Computed values

According to r²SCAN, KCO2N6 (P-1) has a distance to the next valence band of 0.35 eV. At the r²SCAN level, larsenite (PbZnSiO4) shows a distance to the next valence band of 0.00 eV.